Calculated properties

At the r2SCAN+rVV10 on r2SCAN geometries level, cleavage through a sheet of V on Ta sites in the (10-10) plane of TaN (tantalum nitride) (P-6m2, No. 187) (WC-type, 1/4 V per primitive surface cell (2.95 per nm²), neutral, cleavage plane between layers spaced 1.70 Å, one side N-terminated, the other Ta-terminated) (remark: not checked against measurements; r2SCAN probably overstates the clean faces' magnetism; the clean faces are a reconstruction, which may need heat to form) shows a change in the relaxed work of separation per V atom (its segregation energy from the crystal to the new surface, negative if it embrittles) of 0.23 eV, a relative change in the relaxed work of separation (from the pure crystal's) of 2.2 % and a relaxed work of separation (both faces together) of 5.04 J/m².